First-principles data

* Sn2Se3 in Pnma, temperature: 300, bands: hse06, carriers: electrons, doping: 19: phonons at Γ and the response to a field (r2SCAN+rVV10) static dielectric constant εs (AMSET input) 21.9, ħω_po 18 meV
* ordered CdTe0.25Se0.75 in I-42m, no. 121, temperature: 300, bands: hse06, carriers: electrons, doping: 19: phonons at Γ and the response to a field (r2SCAN+rVV10) static dielectric constant εs (AMSET input) 10.1, ħω_po 24 meV
* Y4Zr3O12 in P-1, no. 2: phonons at Γ and the response to a field (r2SCAN) static dielectric constant εs (AMSET input) 18.9, ħω_po 74 meV
* Bi2CdO2Se2 in P-4m2, no. 115, temperature: 900, bands: hse06, carriers: electrons, doping: 19: phonons at Γ and the response to a field (r2SCAN+rVV10) static dielectric constant εs (AMSET input) 111.6, ħω_po 28 meV
* Cu2In2SiS6 in Cc, no. 9: phonons at Γ and the response to a field (r2SCAN) static dielectric constant εs (AMSET input) 12.0, ħω_po 22 meV
* Sr2La2O5 in C2/c, no. 15, temperature: 600, bands: hse06, carriers: electrons, doping: 19: phonons at Γ and the response to a field (r2SCAN) static dielectric constant εs (AMSET input) 23.5, ħω_po 56 meV
* CaLu2O4 in Pnma, no. 62: phonons at Γ and the response to a field (r2SCAN) static dielectric constant εs (AMSET input) 28.6, ħω_po 57 meV
* stannite-type CuZn2GaS4: phonons at Γ and the response to a field (r2SCAN+rVV10) static dielectric constant εs (AMSET input) 8.9, ħω_po 41 meV
* orthorhombic MgGeN2 in Pna21: phonons at Γ and the response to a field (r2SCAN) static dielectric constant εs (AMSET input) 8.7, ħω_po 93 meV
* Mg2CdZnSe4 in I-42m: phonons at Γ and the response to a field (r2SCAN+rVV10) static dielectric constant εs (AMSET input) 8.0, ħω_po 32 meV
* HgBeTe2 in I-42d, no. 122: phonons at Γ and the response to a field (r2SCAN) static dielectric constant εs (AMSET input) 15.1, ħω_po 13 meV
* chalcopyrite CuGaTe2 in I-42d, temperature: 600, carriers: electrons, doping: 19: phonons at Γ and the response to a field (r2SCAN+rVV10) static dielectric constant εs (AMSET input) 13.3, ħω_po 25 meV
* CuCdAuSiTe4 in I-4, no. 82: phonons at Γ and the response to a field (r2SCAN+rVV10) static dielectric constant εs (AMSET input) 15.4, ħω_po 12 meV
* Nb2SiTe4 in P-1, no. 2: phonons at Γ and the response to a field (r2SCAN+rVV10) static dielectric constant εs (AMSET input) 18.4, ħω_po 32 meV
* Cu2CdSiSe2S2 in C2: phonons at Γ and the response to a field (r2SCAN) static dielectric constant εs (AMSET input) 10.3, ħω_po 25 meV
* ordered ZnSe0.2S0.8 in I-4m2, no. 119: phonons at Γ and the response to a field (r2SCAN) static dielectric constant εs (AMSET input) 8.7, ħω_po 40 meV
* Cu2MgSiTe4 in I-42m, no. 121: phonons at Γ and the response to a field (r2SCAN) static dielectric constant εs (AMSET input) 10.8, ħω_po 31 meV
* Ba2AgInO4 in P4/mmm, no. 123: phonons at Γ and the response to a field (r2SCAN) static dielectric constant εs (AMSET input) 19.6, ħω_po 38 meV
* Sc2SeS2 in Fddd, no. 70, temperature: 300, bands: hse06, carriers: holes, doping: 19: phonons at Γ and the response to a field (r2SCAN) static dielectric constant εs (AMSET input) 19.9, ħω_po 42 meV
* tetradymite-type Sb2Te2S, temperature: 600, bands: hse06, carriers: holes, doping: 19: phonons at Γ and the response to a field (r2SCAN) static dielectric constant εs (AMSET input) 105.9, ħω_po 23 meV
* Ag2MgSiSe4 in I-4, no. 82, temperature: 600, bands: hse06, carriers: electrons, doping: 19: phonons at Γ and the response to a field (r2SCAN) static dielectric constant εs (AMSET input) 8.7, ħω_po 24 meV
* Cd2Si2AsP3 in C2: phonons at Γ and the response to a field (r2SCAN) static dielectric constant εs (AMSET input) 12.5, ħω_po 35 meV
* ZnIn2GeN4 in I-42m, no. 121: phonons at Γ and the response to a field (r2SCAN+rVV10) static dielectric constant εs (AMSET input) 12.2, ħω_po 73 meV
* K3SbSe3 in P213, no. 198: phonons at Γ and the response to a field (r2SCAN+rVV10) static dielectric constant εs (AMSET input) 7.7, ħω_po 18 meV